First-principles data

K4Li2TiGe4O13 [P4nc, tetragonal] | r²SCAN | switching barrier upper bound: 139 meV/atom | polar well depth upper bound: 139 meV/atom | ideal switching field upper bound: 113 MV/cm | non-polar reference's energy above the crystal: 139 meV/atom
Nd3GaO6 [Cmc21] | r²SCAN (remark: 4f levels left out) | switching barrier upper bound: 246 meV/atom | polar well depth upper bound: 246 meV/atom | ideal switching field upper bound: 171 MV/cm | non-polar reference's energy above the crystal: 246 meV/atom